Calculated properties

wurtzite ZnO (P63mc), Sn on Zn's site, charge +1, spin 1/2, about C3v symmetry, nucleus: Zn with 4 O at 1.94 to 2.04 Å, 3.32 Å from the atom with the most spin, mean of 6 alike
functional: DD-PBE0 on HSE06 geometries
remark: probably depends on the cell's size; the isotropic part lacks core polarization
isotropic part of the zinc-67 hyperfine coupling: 18.7 MHz
Zn-67 anisotropic HFCC A_dip (A∥ = A_iso + 2A_dip): 0.26 MHz

monoclinic indium gallium zinc oxide (InGaZnO4) (P2/m), vacancy–H complex (V_{Ga}–H_{i}), Ga and Zn ordered in rows, charge -1, spin 1/2, about C1 symmetry, nucleus: Zn with 4 O at 1.91 to 2.00 Å, 2.3 Å from the atom with the most spin
functional: DD-PBE0 on HSE06 geometries
remark: this charge is never the stable one; the isotropic part lacks core polarization
isotropic part of the zinc-67 hyperfine coupling: -29.4 MHz
Zn-67 anisotropic HFCC A_dip (A∥ = A_iso + 2A_dip): 3.60 MHz